We ran rev-vdW-DF2 on a Sc_Y center (next to 4 Mg and 8 Y) in MgY2 [R32, no. 155] (1 in every 16 substituted) and found that its density of states N(E) averaged over approximately E_F ± 0.4 eV is 1.260 states/eV per atom.
When a (110)-oriented surface of rock-salt OZn [Fm-3m, no. 225] (d_slab = 13.8 Å) is calculated with DFT-PBE, the average distance from each atom to its closest neighbor is 2.103 Å, the height difference between the highest and lowest nuclei in the film is 12.16 Å and the smallest interatomic separation is 2.046 Å.
We ran DFT-r2SCAN on ThCr2Si2-type As2BaRh2 [I4/mmm, no. 139] and found that its density of states N(E) averaged over approximately E_F ± 0.2 eV is 0.664 states/eV per atom.
When a (001)-oriented surface of MnS2 [Pa-3, no. 205] (d_slab = 10.9 Å) is calculated with DFT-PBEsol, the density of states N(E) averaged over approximately E_F ± 0.2 eV is 0.764 states/eV per atom, the spin polarisation of the electronic states near the Fermi level is -54.94 % and the maximum local spin moment is 2.770 Bohr magnetons.
When a (100)-oriented surface of HfO6Sr2Ti [I4/m, no. 87] (d_slab = 8.4 Å) is calculated with DFT-PBEsol, the ionization energy is 6.16 eV.
We ran MACE-MPA-0+D3(BJ) (machine-learned potential) on In2PSb [P-4m2, no. 115] and found that its bulk modulus is 54 GPa.
When Cu3Pt [Pm-3m, no. 221] is calculated with MACE-MPA-0 (machine-learned potential), the bulk modulus is 154 GPa.
We ran DFT-PBE on AsIn4P3 [P-43m, no. 215] and found that its ρ_calc is 4.788 g/cm^3, its average distance from each atom to its closest neighbor is 2.597 Å, its a is 6.014 Å, its mean As–neighbor distance (4 nearest neighbors) is 2.647 Å and its mean P–neighbor distance (4 nearest neighbors) is 2.590 Å.
When the (10-10) surface of wurtzite InAs [P63mc] (7.5 Å film) is calculated with DFT-PBE, the ionization energy is 4.92 eV. Experiment gives InAs (F-43m) an ionisation energy of 5.31 eV (photothreshold).
When a (110) thin film of SZr (thickness ≈ 8 Å, O substituted for the outermost S) is calculated with DFT-PBE, the average distance from each atom to its closest neighbor is 2.154 Å, the thickness d from the bottommost to the topmost atom is 4.844 Å and the separation between a replacement atom and the closest atom in the rest of the thin film is 2.021 Å.
We ran DFT-PBEsol on a (110) thin film of Ni (thickness ≈ 9 Å, Pt substituted for the outermost Ni) and found that its calculated E_g is 0.00 eV.
We ran PBE0 on a neutral Se_Hg center in Hg4SeTe3 [P-43m, no. 215] (supercell of 32 atoms) and found that its calculated maximum bandgap in the neighbourhood of the Fermi energy is 1.370 eV and its calculated ε(lowest unoccupied) − ε(highest occupied) is 1.370 eV.
When an Al_B center in B2C4Li [Cmmm, no. 65] (1 in every 8 substituted) is calculated with MACE-MPA-0 (machine-learned potential), the substitution energy E_sub is 2.02 eV.
We ran DFT-PBEsol on a (110)-oriented surface of CoFeNi2 [Pmmm, no. 47] (d_slab = 4.0 Å) and found that its electron work function is 5.10 eV.
We ran DFT (LDA) on a (11-20)-oriented surface of O3-NaO2Sc [R-3m, no. 166] (d_slab = 9.4 Å) and found that its electron affinity χ is 1.76 eV.
We ran PBE0@PBE on PbSe2Sn [P4/nmm, no. 129] (remark: doubtful: the step to a band edge, which was taken from another method's bands, may not hold here) and found that its calculated E_g is 0.49 eV.